Simulation summary

formula  space group  system  theory  remark  result
SrClBr  #166  keeping the BaClBr lattice  hybrid DFT (HSE06)  -  calculated band gap 5.44 eV
ScHf2Pt3  #123  -  PET-OMAD-S (machine-learned potential)  without LO-TO splitting  highest zone-center phonon frequency 223 cm⁻¹
CsH2I  Pmmn  -  PBEsol+D3  -  lowest optical phonon at the zone centre (negative if imaginary) -166.1 cm⁻¹
BaMg2Ag4  #139  -  DFT (r2SCAN)  -  resistivity from phonons at 300 K (in the basal plane) 19.57 μΩ cm; resistivity from phonons at 300 K (along c) 17.87 μΩ cm; electron-phonon coupling constant λ 0.258; electrons' mean free path at 300 K 12.55 nm